First-principles data

Ru(0001) + 1.0 Cl nm⁻² (terrace), etch step *Ru + *Cl → RuCl(g) (the Ru is an adatom, and takes Cl from the terrace), periodic surface cell, 1.01 nm² in area by r²SCAN+rVV10 (remark: not checked against measurements; the open-shell product is less sure) -> largest cumulative energy rise from any state to a later one on the reaction and desorption pathway 5.62 eV
near-surface H diffusion into the Si-terminated (112) slab of tetragonal MoSi2, weakest-bound of 8 H adatoms per supercell (9.7 atoms/nm²), from its preferred subsurface site in the top 2.15 Å to its preferred site 2.15 to 4.3 Å below the surface, others still adsorbed by rev-vdW-DF2 (remark: not checked against measurements) -> overall activation barrier Ea (not ZPE-corrected) 0.34 eV, shift in activation energy due to zero-point vibrations -0.05 eV, frequency prefactor evaluated at 300 °C 1.1e+13 s⁻¹
fluorinated alpha-Al2O3(0001), 15.3 F/nm², ligand transfer F* + AlCl3 → Cl* + AlFCl2, which hands Cl to a top Al atom (originally bonded to 3 O and 3 F), periodic surface cell, 1.37 nm² in area by ωB97M-V//r²SCAN+rVV10 (remark: r2SCAN+rVV10 missed its lab check on barriers; a surface atom is also pulled from its site; the product has a lower form) -> largest cumulative energy rise from any state to a later one on the reaction and desorption pathway 2.96 eV
amorphous HfF4, ligand transfer F* + Hhfac → hfac* + HF, which hands hfac to a top Hf atom (originally bonded to 6 F), periodic surface cell, 1.39 nm² in area by r²SCAN+rVV10 (remark: this method missed its lab check on barriers; a lower path may exist; one site of one small amorphous model; the product has a lower form; the saddle may be that of another motion) -> largest cumulative energy rise from any state to a later one on the reaction and desorption pathway 2.04 eV
penetration of atomic oxygen into the aluminum-terminated (110) surface of Al3Ti, weakest-bound atom of a 5.7 atoms/nm² O adlayer (4 per supercell), from its preferred adsorption site to its preferred subsurface site in the top 2.15 Å, others still adsorbed by r²SCAN+rVV10 on rescaled rev-vdW-DF2 geometries (remark: not checked against measurements; metastable, as a structure with another adatom moved lies lower; the saddle leads to a state with another adatom moved) -> overall activation barrier Ea (not ZPE-corrected) 0.76 eV
Re(0001) with 8.6 O per nm² on its terrace, etch step *ReO2 + *O → ReO3(g) (the Re is an adatom, and takes O from the terrace), 1.05 nm² cell by rev-vdW-DF2//r²SCAN+rVV10 (remark: not checked against measurements; a higher saddle may lie on the way; the open-shell product is less sure) -> largest cumulative energy rise from any state to a later one on the reaction and desorption pathway 4.54 eV
(0001) surface of LaF3, ligand transfer F* + Hacac → acac* + HF, which hands acac to a top La atom (originally bonded to 9 F), periodic surface cell, 1.33 nm² in area by RPBE//r²SCAN+rVV10 (remark: r2SCAN+rVV10 missed its lab check on barriers; a higher saddle may lie on the way; a lower path may exist; other bonds change too; the product has a lower form) -> largest cumulative energy rise from any state to a later one on the reaction and desorption pathway 1.32 eV
outward diffusion of H at the ferromagnetic Co(0001) surface, 2.1 at./nm² of H, subsurface-to-surface migration between the most stable sites, starting depth up to 2.15 Å by BEEF-vdW on rescaled rev-vdW-DF2 geometries -> overall activation barrier Ea (not ZPE-corrected) 0.15 eV